Simulation summary

According to TASK, a near-interface V_Ga at HfO₂/GaN(0001) (1.6 Å into the GaN from interface 2, the N face, (000-1), of GaN against HfO2, at a site bonded to 4 N) (remark: one site in one model; a metastable level in HSE06; includes a wider rearrangement of the stack; not converged with the cell's size; the same calculation in HSE06 missed its lab check) has a transition level above valence band of GaN (+3/+2) of 0.51 eV, a transition level above valence band of GaN (0/-3) of 1.84 eV, a transition level above valence band of GaN (-1/-2) of 2.58 eV and a transition level above valence band of GaN (-2/-3) of 1.02 eV. According to DD-PBE0 on HSE06 geometries, a pair made of a sulfur substitutional and fluorine in an interstitial position in diamond cubic elemental silicon (charge 0, spin 1/2, about Cs symmetry, nucleus: S with 3 Si at 2.31 Å and 1 F at 2.47 Å, part of the defect, 2.31 Å from the atom with the most spin) (remark: probably depends on the cell's size; sensitive to the k-mesh; the isotropic part lacks core polarization) has an isotropic ³³S hyperfine coupling a of 94.6 MHz and an axial ³³S hyperfine coupling b (A∥ = a + 2b) of 3.22 MHz. According to optB88-vdW//rev-vdW-DF2, the reaction 3 Al(CH3CH(CH2)CH3)3(g) + Ni(CH2CHCH2)2(g) → NiAl(s) + 2 Al(CH3CH(CH2)CH3)2(CH2CHCH2)(g) + 5 CH3C(CH2)CH3(g) + 5/2 H2(g) (remark: this method missed its lab check, putting depositions too far uphill) has an electronic reaction energy of 1.51 eV, a reaction free energy with each gas at 1 bar (200 °C) of -3.06 eV, a reaction free energy with each gas at 1 bar (300 °C) of -3.87 eV and a reaction free energy with each gas at 1 bar (400 °C) of -4.69 eV. According to r²SCAN, B on Ga's site next to interstitial Be in wurtzite GaN (space group P63mc) (charge 0, C1 but nearly Cs symmetry, local vibrational mode: the 10th highest of 13, in a phonon gap) (remark: its lab check passed, but had no case like this) has an isotope shift of the harmonic wavenumber (¹⁰B in place of ¹¹B at the defect's B) of 3.0 cm-1. According to r²SCAN molecular dynamics, one impact of a neutral 25 eV Ar atom on initially bare Cu(111) after adding 9.1 Cl per nm² (incident along the normal, aimed at a point 0.1 Å from the highest Cu atom, on a line that passes 1.83 Å from Cl 1.6 Å above the top and 1.97 Å from Cl 1.6 Å above the top, slab at 0 K, depths below the host's highest atom, negative above it) (remark: one trajectory, not a mean) has a gain in potential energy (at 529.1 fs) of 4.13 eV. According to rev-vdW-DF2//r²SCAN+rVV10, the reaction O(surface) + F2(g) → 2 F(surface) + 1/2 O2(g) on initially bare tetragonal SrTiO3(001), TiO2-ended, after replacing 7.4 O per nm² by 2 F each (1.21 nm² cell) (remark: not checked against measurements; a rebuilt layer, which a real surface needn't reach; the slab may be too thin) has a mean reaction energy (from zero up to this coverage) of -4.96 eV. According to binary-encounter-Bethe (BEB) theory on G0W0 levels//ωB97X-D3(BJ), gaseous SiMe2Ph (name: dimethyl(phenyl)silicon) (remark: this method missed its lab check) has a peak total electron-impact ionization cross section of 24.5 Å². According to r²SCAN+rVV10, a loss peak (mostly the Si-H stretch of SiH bonded to three Rh) in the infrared difference spectrum (after less before, reacting groups only, field normal to the surface, 20 cm-1 line width) of the step SiH3* → SiH2* + H* (earlier: SiH4 dissociates at its bond to H) on bare Rh(111) (1.0 nm² cell) (remark: such values missed their lab check in r2SCAN+rVV10; two H had left the Si atom beforehand, which the equation doesn't show; the product may have lower forms) has a harmonic wavenumber of 2167 cm-1.